Compound & Symmetry & System & Functional & Remark & Result \\
\hline
F on O's site in amorphous In-Ga-Zn oxide (In:Ga:Zn = 2:2:1) & - & charge +1, as a fluoride ion, with F bonded to In at 2.17 Å, In at 2.24 Å, In at 2.28 Å & DFT-r2SCAN & a learned potential made the glass & ω$_{max}$ of the defect (harmonic, host fixed) 380 1/cm; net Bader charge of that fluorine atom -0.79 e \\
gas-phase dissociative ionization e⁻ + Ga(allyl)2 → Ga(allyl)⁺ + allyl + 2 e⁻ & - & - & r2SCAN-D4//ωB97X-D3(BJ) & not checked against measurements & thermochemical reaction threshold ΔE(0 K) 7.81 eV \\
the gas-phase reaction VI → V + I & - & - & PBE0-D3(BJ) & - & d$_{reactant}$(V-I), leaving ligand 2.577 Å; summed Wiberg-Mayer bond order to the departing ligand 0.80; reciprocal of the compliance constant of the bond that breaks 137 N/m; q$_{Bader}$(leaving ligand) in the reactant -0.64 e; electronic bond dissociation energy without fragment relaxation 360 kJ mol⁻¹ \\
3C-SiC & F-43m & vacancy of C next to a vacancy of C, in its lowest form at each charge & DFT-HSE06 & not checked against measurements & Fermi level above E$_{V}$ at which the stable charge state changes between +2 and +1, for a hydrostatic volume change of -1.5% 1.395 eV; Fermi level above E$_{V}$ at which the stable charge state changes between +2 and +1, for a hydrostatic volume change of +1.5% 1.426 eV; E$_{v}$-referenced +2/+1 charge-state transition energy at -2% biaxial strain in the (001) plane, most favourable orientation 1.365 eV; E$_{v}$-referenced +2/+1 charge-state transition energy at +2% biaxial strain in the (001) plane, most favourable orientation 1.312 eV; (+2/+1) charge transition level above the VBM at -1% strain under uniaxial stress along [110], most favorable defect orientation 1.293 eV; (+2/+1) charge transition level above the VBM at +1% strain under uniaxial stress along [110], most favorable defect orientation 1.391 eV \\
monoclinic zirconium(IV) oxide & - & K incorporated on the Zr sublattice & DD-RSH-CAM & the carriers may be the host's own; a charge may not be stable & transition level ε(+/0) measured from the VBM 1.38 eV; transition level ε(+/0) measured down from the CBM 4.91 eV \\
elemental silicon & Fd-3m & (100) cleavage, bulk interplanar distance at the cut d = 1.36 Å & DFT-r2SCAN & - & tensile stress across the cleavage plane when rigidly opened by 1.4 Å 18.6 GPa; tensile stress across the cleavage plane when rigidly opened by 1.9 Å 9.88 GPa; tensile stress across the cleavage plane when rigidly opened by 2.6 Å 3.80 GPa; tensile stress across the cleavage plane when rigidly opened by 3.6 Å 0.90 GPa \\
the aqueous reaction H3PO4 + Y(OH)2(OY(OH)2(H2O))(H2O) → Y(OH)2(OP(O)(OH)2)(H2O) + Y(OH)3(H2O) & - & undissociated molecules at 1 mol/L in pure water, no explicit solvent & PBE0-D3(BJ)/SMD//B3LYP-D4 & checked against only a few measurements & change in Gibbs energy on reaction at 25 °C -32.4 kJ mol⁻¹ \\
gas-phase ion-pair formation e⁻ + HfCpF2 → HfCpF⁺ + F⁻ + e⁻ & - & - & CCSD(T)//ωB97X-D3(BJ) & not checked against measurements & thermochemical reaction threshold ΔE(0 K) 9.95 eV \\
HfO$_{2}$(-111) (monoclinic, chlorinated surface, 9.2 Cl/nm²) & - & reaction Hf(OCH3)4* → Hf vacancy + Hf(OCH3)4(g) at a top Hf atom (originally bonded to 4 O and 3 Cl), A = 1.31 nm² per surface cell & r2SCAN+rVV10 & not checked against measurements; a state may be metastable; includes the strain of a crowded layer; may include a rearrangement of the surface & E$_{des}$(etch product) 3.84 eV \\
the Rh2Si-terminated MnP-type RhSi(101) / 2.6 O atoms per nm² / Rh2Si-terminated MnP-type RhSi(101) junction & - & listed from the bottom up, close-packed rows parallel, the two leads aligned & DFT-r2SCAN & this method missed its lab check; an idealized interface; the parted faces rebuild; a lower structure may exist & work of separation along the weakest cleavage plane 3.04 J m⁻² \\
scandium trialuminide (210) & Pm-3m & outer planes as cut: AlSc/Al2/AlSc/Al2 at depths of 0.0/0.9/1.8/2.7 Å & optB88-vdW//rev-vdW-DF2 & not checked against measurements & surface energy (at mid-range chemical potentials) 1.68 J m⁻² \\
(101)-oriented α-cristobalite SiO$_{2}$ with a single-silanol surface concentration of 4.9 × 10¹⁴ cm⁻² & - & surface O atom (bonded to Si, and to O of the adsorbate; 2.3 Å below the adsorbate-free surface's top heavy atom) beside adsorbed atomic O, adsorbate coverage of 0.61 per nm² & r2SCAN on r2SCAN+rVV10 geometries & at best metastable, as a reacted form is lower; a bond of the surface opens; less sure, as electrons probably drifted into a level that the hole pulls down & QTAIM charge of O in the presence of the core hole, including the hole's charge -0.46 e \\